Calculated properties

DFT-PBEsol predicts that the band of the antisymmetric C-H stretch of CH3 bonded to Si (6 modes per cell) at the reacting site after the step O-H* + SiMe3(NMe2) → O-SiMe3* + HNMe2 on α-cristobalite SiO2(101) slab bearing 4.9 single silanols (≡Si-OH) per square nanometer of surface (1.6 nm² per periodic cell) (remark: such values missed their lab check in r2SCAN+rVV10; the product may have lower forms) has a harmonic vibrational frequency (intensity-weighted average) of 3039 cm⁻¹.